Calculated properties

r2SCAN meta-GGA run on tetragonal BeInAlSe₄ (I4̄, tetragonal) finished: hole effective mass m_h* in the (001) plane = 0.91 m0, hole eff. mass (c direction) = 0.95 m0
r2SCAN+U run on CsSrCrO4 (P21/m) finished: magnetization M = 0.14 μB/atom
HSE06 hybrid DFT run on rhombohedral Ba₃Bi₂O₈ (R3̄m, rhombohedral) finished: theoretical energy band gap = 2.93 eV
r2SCAN meta-GGA run on cubic PdCuAuIn (F4̄3m, cubic) finished: unscreened Drude plasma energy = 8.57 eV, energy of the lowest plasmon mode = 11.29 eV, localised surface plasmon Q factor (−ε_1/ε_2) for 633 nm light = 3.7, solar absorptance α_s (opaque) = 22 %, luminous transmittance T_lum for a 10 nm thin film = 56 %, absorptive part ε_2 of the interband dielectric function averaged from 800 to 2500 nm = 3.0
r2SCAN meta-GGA run on Co12Pt17 (I-43m) finished: C11 = 366 GPa, C12 = 173 GPa, C44 = 40.2 GPa
r2SCAN meta-GGA run on Ti2PdAl8 (P4/mmm) finished: imaginary dielectric function ε_2 (interband only) at 0.5 eV = 68, imaginary dielectric function ε_2 (interband only) at 0.75 eV = 41, imaginary dielectric function ε_2 (interband only) at 1 eV = 32, imaginary dielectric function ε_2 (interband only) at 1.25 eV = 23, imaginary dielectric function ε_2 (interband only) at 1.5 eV = 20, imaginary dielectric function ε_2 (interband only) at 2 eV = 20
r2SCAN meta-GGA run on rhombohedral magnesium monosulfide (R3m, rhombohedral) finished: m*_DOS (electrons) = 0.28 m0, 300 K effective density of conduction-band states N_C = 3.7e+18 cm⁻³, energy offset of the second conduction band from the first = 1.18 eV, m_h* = 1.8 m0, density of states effective mass of holes = 2.8 m0, effective valence band density of states (300 K) = 1.2e+20 cm⁻³
r2SCAN meta-GGA run on Pb2HgO2F2 (C2/m) finished: electron m* at 23° relative to [101] = 0.58 m0, electron effective mass m_e* along the b direction = 0.73 m0, electron m* at 13° relative to [101̄] = 0.88 m0